gas-phase dissociative ionization e⁻ + SnMe(OH) → SnMe⁺ + OH + 2 e⁻
functional: B2GP-PLYP-D3(BJ)//ωB97X-D3(BJ)
remark: not checked against measurements
thermochemical threshold Eth(0 K): 10.66 eV

wurtzite BeO [P6₃mc], As incorporated on the Be sublattice
functional: DFT (r2SCAN)
nearest-neighbour distance dNN of As (neighbour: O), charge +3: 1.69 Å
displacement of As from the lattice site in charge state +3: 0.03 Å
nearest-neighbour distance dNN of As (neighbour: O), charge +2: 1.83 Å
displacement of As from the lattice site in charge state +2: 0.06 Å
nearest-neighbour distance dNN of As (neighbour: O), charge +1: 1.92 Å
displacement of As from the lattice site in charge state +1: 0.05 Å

anatase TiO₂, Cu incorporated on the Ti sublattice, charge +1, spin 2, about Cs symmetry, nucleus: Cu with 6 O at 1.94 to 2.04 Å, part of the defect and with the most spin
functional: DD-PBE0 on HSE06 geometries
remark: transition-metal guests' couplings missed their lab check; a lower, rearranged state exists; much of the isotropic part may be the PAW potential's error; the orbital term is left out, and may be large
⁶³Cu isotropic hyperfine constant: -146 MHz

gas-phase ion-pair process e⁻ + SeO(OH) → SeO⁺ + OH⁻ + e⁻
functional: r2SCAN-D4//ωB97X-D3(BJ)
remark: not checked against measurements
thermochemical threshold Eth(0 K): 11.10 eV

bare ruthenium(0001), bis(ethylcyclopentadienyl)ruthenium adsorbed on a full inhibitor layer of 2,2,6,6-tetramethyl-3,5-heptanedione (enol) (bound by Hthd → C11H19O2* + ½ H2; 1.9 per nm²), less one molecule per cell,, supercell area of 1.57 nm²
functional: r2SCAN+rVV10
remark: the inhibitors move aside, over an unknown barrier
closest approach of the molecule's H to any surface Ru atom: 1.81 Å
minimum distance between ruthenium atoms of the molecule and surface ruthenium atoms: 2.50 Å
height of the precursor Ru atom above the topmost heavy atom of the undisturbed layer: -2.8 Å
adsorbate net charge from Bader analysis: -0.18 e

the reaction W(OH)* + H* → W* + H2O* on Si-terminated tetragonal WSi2(112)
functional: harmonic transition-state theory on rev-vdW-DF2
remark: this method missed its lab check on barriers; the saddle is only one stage's, and another may be higher; DFT didn't follow the whole path
log10 of the forward rate constant in site⁻¹ s⁻¹ at 200 °C and unit coverages: -12.3
log10 of the forward rate constant in site⁻¹ s⁻¹ at 300 °C and unit coverages: -8.0
log10 of the forward rate constant in site⁻¹ s⁻¹ at 400 °C and unit coverages: -4.9
base-10 logarithm of the per-site reverse rate constant in s⁻¹ at 300 °C and unit coverages: 11.4

gas-phase dissociative ionization e⁻ + AlCl2(NMe2) → AlCl(NMe2)⁺ + Cl + 2 e⁻
functional: PBE0-D3(BJ)//ωB97X-D3(BJ)
remark: not checked against measurements
thermochemical threshold Eth(0 K): 12.16 eV

the Os2Al3-type Ru2Al3(110) / 8 F atoms per nm² / Os2Al3-type Ru2Al3(110) junction, listed from the bottom up, close-packed rows parallel
functional: r2SCAN + Landauer transport
remark: this method missed its lab check on sharp joins of pure metals; an idealized interface; a lower structure may exist
spin-up specific resistance: 10.2 fΩ m²
RA_↓: 10.6 fΩ m²

transition state for the oxidative addition reaction MoCl₄ + H₂O → MoH(OH)Cl₄ in the gas phase, triplet pathway
functional: ωB97X-D3(BJ)
O···H separation in the bond undergoing cleavage: 2.08 Å
Mayer bond order of the breaking O–H bond: 0.04
r_Mo–O (forming bond): 2.12 Å
Mayer bond order of the forming Mo-O bond: 0.53
r_Mo–H (forming bond): 1.65 Å
Mayer bond order of the forming Mo-H bond: 0.86

the reaction CHCHCHCHCCCHCH* → CHCHCCCHCH* + C2H2* on Si-terminated IrSi(011) (axes b < a < c)
functional: rev-vdW-DF2
remark: not checked against measurements
reaction energy for separately adsorbed reactants and products: -0.13 eV

Ti + Ti system (two neutral atoms in free space), lowest electronic state found, interaction energy divided by the bare nuclear Coulomb repulsion
functional: scalar-relativistic r2SCAN
remark: not checked against measurements; r2SCAN's free Ti atom has a configuration that isn't the lowest in CCSD(T)
screening function at r = 1.4 Å: 0.00117
screening function at r = 1.5 Å: 0.000457
screening function at r = 1.6 Å: 1.37e-05
screening function at r = 1.8 Å: -0.000397

amorphous HfO₂ with 6.7×10¹⁴ OH/cm², reaction HfCl4 → HfCl3* + Cl* at a full inhibitor layer of trimethoxy(phenyl)silane (bound by SiPh(OMe)3 + H* → SiC8H11O2* + CH4O; 2.5 per nm²), A = 1.19 nm², P = 10 Pa
functional: transition-state theory on rev-vdW-DF2//r2SCAN+rVV10
remark: not checked against measurements; an unconfirmed saddle; one patch of a glass that a learned potential made; the product can fall back, so it assumes a further step that takes 1 s; with estimated vibrations
log₁₀ of the net reaction rate per surface site (s⁻¹) at 150 °C, side reactions ignored: -24.4
log₁₀ of the net reaction rate per surface site (s⁻¹) at 250 °C, side reactions ignored: -22.3
log₁₀ of the net reaction rate per surface site (s⁻¹) at 350 °C, side reactions ignored: -20.8

Li–Tc pair (neutral atoms, isolated), lowest-energy spin-unrestricted solution found
functional: scalar-relativistic r2SCAN
⟨S^2⟩ at 1.4 Å separation: 6.01
⟨S^2⟩ at 1.5 Å separation: 6.01
⟨S^2⟩ at 1.6 Å separation: 6.01
⟨S^2⟩ at 1.8 Å separation: 6.10
⟨S^2⟩ at 2 Å separation: 6.11
⟨S^2⟩ at 2.2 Å separation: 6.16

hydroxylated (1̄11) surface of monoclinic ZrO₂, with 4.5 bridging OH groups per nm², reaction O-H* + RuO4 → O-RuO3(OH)*, A = 1.33 nm², P = 10 Pa
functional: transition-state theory on r2SCAN+rVV10
remark: this method missed its lab check on sticking probabilities; includes a rearrangement of the surface; other bonds change too; the product can fall back, so it assumes a further step that takes 1 s
log₁₀ of the net reaction rate per surface site (s⁻¹) at 150 °C, side reactions ignored: -2.1
log₁₀ of the net reaction rate per surface site (s⁻¹) at 250 °C, side reactions ignored: -2.0
log₁₀ of the net reaction rate per surface site (s⁻¹) at 350 °C, side reactions ignored: -3.5
log₁₀ of the net reaction rate per surface site (s⁻¹) at 450 °C, side reactions ignored: -4.8

aqueous oxidation of the Si-H bond of Si(SiH3)(CH3)(OH)-H (a cluster model of silicon with carbon) by HO2⁻, stepwise oxidation mechanism, 3 additional explicit waters, etchant concentration 1 mol/L
functional: r2SCAN-D4/SMD//B3LYP-D4
remark: this method missed its lab check; the change with temperature is unreliable
common logarithm of the transition-state theory (TST) rate per bond per second in 1 molar etchant at 80 °C: 7.3

N/Al₃Ti(110) adlayer system with atomic N on the Al termination, A = 1.4 nm²
functional: rev-vdW-DF2
remark: not checked against measurements; the surface itself rearranges; lies above a mixture of thinner and denser layers in rev-vdW-DF2
mean formation energy per adsorbate at 6.4 per nm², against N₂(g): -1.41 eV
mean formation energy per adsorbate at 8.6 per nm², against N₂(g): -1.50 eV

added Rh atom in a-Al₂O₃, defect charge +1, ensemble average over cells
functional: HSE06 on r2SCAN geometries
remark: not checked against measurements; a learned potential made the glass; an electronic state is unsure; a lower path may be missing
overall barrier to travel 10 Å from the most stable position: 2.78 eV

clean InP(110), reaction Al(CH3)3(g) → Al(CH3)2* + CH3* (dissociative adsorption; Al(CH3)2 goes to the P atom and CH3 to the In atom) at two bonded surface atoms (bare In and bare P), 1.47 nm² cell
functional: r2SCAN+rVV10
remark: this method missed its lab check on barriers
intrinsic activation energy (adsorbed state to transition state): 0.47 eV
ETS relative to the separated reactants: -0.99 eV
reverse activation energy: 0.32 eV

the gas-phase dissociative electron attachment e⁻ + InFCl2 → InCl2⁻ + F
functional: PBE0-D3(BJ)//ωB97X-D3(BJ)
remark: not checked against measurements
thermochemical threshold Eth(0 K): 1.09 eV

amorphous SiO₂ with 4.1×10¹⁴ OH/cm², reaction O-H* + Ru(EtCp)(dmpd) → O-Ru(EtCp)* + Hdmpd (Ru(EtCp)(dmpd) = (2,4-dimethylpentadienyl)(ethylcyclopentadienyl)ruthenium) at a full inhibitor layer of bis(dimethylamino)dimethylsilane (bound by SiMe2(NMe2)2 + H* → SiC4H12N* + C2H7N; 2.1 per nm²), less one molecule per cell,, supercell area of 1.45 nm²
functional: HSE06-D3(BJ)//r2SCAN+rVV10
remark: not checked against measurements; one patch of a glass that a learned potential made; the reference layer relaxed to a lower form; the slab has a lower form
E(adsorbed products) − E(separated reactants): 0.12 eV
reaction energy from the separated reactants to the separated products: 1.07 eV

interstitial C near the interface of SiO2 on the polar faces of 4H-SiC, 0.9 Å into the amorphous SiO2 from interface 1, the Si face, (0001), of 4H-SiC against SiO2, bonded to 1 C + 1 O + 1 Si at charge +2, bonded to 1 C + 2 Si at charge -2
functional: hybrid DFT (HSE06)
remark: one site in one model; the defect moves or rebonds away from this site; this method missed its lab check
effective correlation energy U for defect charge q = +1: 0.62 eV
effective correlation energy U for defect charge q = 0: 0.72 eV
effective correlation energy U for defect charge q = -1: 0.78 eV

Be–La pair (neutral atoms, isolated), head-on impact, CM-frame energies, lowest electronic state obtained
functional: scalar-relativistic PBE0
remark: not checked against measurements
distance of closest approach at 1000 eV: 0.3834 Å
distance of closest approach at 3000 eV: 0.2389 Å

Si(CH₃)₃* fragmentation step giving Si(CH₃)₂* + CH₃* on an W(110) slab
functional: harmonic transition-state theory on optB88-vdW//rev-vdW-DF2
remark: the same calculation in rev-vdW-DF2 missed its lab check on barriers
base-10 logarithm of the forward reaction rate constant in s⁻¹ at 200 °C: 8.0
base-10 logarithm of the forward reaction rate constant in s⁻¹ at 300 °C: 8.9
base-10 logarithm of the forward reaction rate constant in s⁻¹ at 400 °C: 9.6
base-10 logarithm of the per-site reverse rate constant in s⁻¹ at 300 °C and unit coverages: 4.6

the reaction HCl* → Cl* + H* on Co/Si-terminated CoSi(100) precovered with 8.5 Cl per nm², 1.17 nm² cell
functional: r2SCAN+rVV10//rev-vdW-DF2
remark: not checked against measurements; the surface itself rearranges; the layer rearranges into a higher form than its reference, and a lower one may exist; the slab's lower magnetic state isn't used
reaction energy for separately adsorbed reactants and products: 0.29 eV

short-circuited Pt(111)/Hf₀.₅Zr₀.₅O₂(111)/Pt(111) capacitor with the film in the ferroelectric Pca2_1 phase, 6 cation planes thick, ordered alloy, fcc Pt strained to fit the film, abrupt single-domain model, polarization counted from cubic fluorite, polarized from bottom to top, with one O vacancy just under cation plane 2 from the bottom (by its place in the cubic fluorite), on a site that is threefold in the bulk, one per 45 Å², neutral cell
functional: r2SCAN+rVV10
remark: not checked against measurements; an electrode reconstructed; the defect is spread over several sites
nearest Zr-to-vacancy distance (relaxed): 2.53 Å
nearest O-to-vacancy distance (relaxed): 1.63 Å
nearest Hf-to-vacancy distance (relaxed): 2.02 Å

diamond cubic Si [Fd-3m], Au on Si's site next to N on Si's site, charge -1, spin 1/2, about Cs symmetry, nucleus: Si with 4 Si at 2.36 to 2.37 Å, 5.9 Å from the atom with the most spin, mean of 2 alike
functional: hybrid DFT (HSE06)
remark: the isotropic part lacks core polarization
eigenvalue of A(²⁹Si) closest to zero: -27.5 MHz
²⁹Si A-tensor principal component of second-largest magnitude: -28.5 MHz
silicon-29 hyperfine interaction along the principal axis of strongest coupling: -40.3 MHz

InGaZnO₄ in the amorphous phase, O atom (bonded to 2 In and 2 Zn; 3.70 Å from the defect) at an O vacancy holding two H (charge +2; as one H on metal and a hydroxyl; the missing O was bonded to 2 In, 1 Ga and 1 Zn; nearest metals In at 2.0 Å, Zn at 2.1 Å, Ga at 2.3 Å, In at 2.8 Å and Zn at 3.2 Å)
functional: DFT (r2SCAN)
remark: not checked against measurements; a learned potential made the glass; without the cell's charged background, about 0.2 eV higher per unit of positive charge; with the core hole its sign may differ
O 1s XPS binding energy shift (initial-state approximation) referenced to the mean of all O sites in the defect-free film: 0.43 eV
initial-state O 1s core-level shift (CLS) from the same atom's binding energy in the pristine structure: 0.21 eV

near-interfacial V_O in an amorphous HfO₂/SiO₂ bilayer, both layers amorphous, 0.8 Å into the amorphous SiO2 from interface 1, total charge 0, reaction: the O vacancy + H2 → 2 H on its cations
functional: r2SCAN + harmonic transition-state theory
remark: one path at one site in one model; the bonds that change differ from those named; may include a change elsewhere in the stack; only H's modes are counted; no tunnelling; not checked against measurements
H/D KIE for the forward step at 125 °C: 1.6
H/D KIE for the forward step at 400 °C: 1.8
kH/kD for the reverse reaction at 125 °C: 2.9
kH/kD for the reverse reaction at 400 °C: 2.0

SiI₃CH₃ adsorbed on the Si-terminated C54 TiSi₂(111) surface
functional: detailed balance with unit sticking on r2SCAN+rVV10//rev-vdW-DF2
remark: the same calculation in rev-vdW-DF2 missed its lab check on binding energies
log10 k_des(200 °C) in s⁻¹: 10.9
log10 k_des(300 °C) in s⁻¹: 11.9
log10 k_des(400 °C) in s⁻¹: 12.6

amorphous In-Ga oxide (In:Ga = 1:1), O atom (bonded to 2 In and 1 Ga; 3.15 Å from the defect) at an O vacancy holding two H (charge 0; as two H on metals; the missing O was bonded to 2 In and 1 Ga; nearest metals Ga at 1.9 Å, In at 2.1 Å, In at 2.2 Å, Ga at 3.6 Å and In at 3.7 Å)
functional: HSE06 on r2SCAN geometries
remark: such values missed their lab check; a learned potential made the glass
¹⁷O quadrupolar coupling constant C_Q: 5.30 MHz

uncoated TiN(100) substrate, ordered monolayer of the phosphonic acid C6H7O3P (R-PO(OH)2 → RPO3H* + ½ H2, R = phenyl), coverage 3.74 molecules nm⁻², 1 per surface cell
functional: BEEF-vdW on rev-vdW-DF2 geometries
remark: not checked against measurements
monolayer formation energy per molecule from the uncoated substrate and the vapor (negative values favorable): -2.92 eV
WF of the uncoated surface: 3.15 eV

process e⁻ + BH₃(NH₃) → BH₂(NH₃)⁻ + H (DEA, gas phase, product anion as loosely associated fragments)
functional: B2GP-PLYP-D3(BJ)//ωB97X-D3(BJ)
remark: not checked against measurements
thermochemical threshold Eth(0 K): 2.80 eV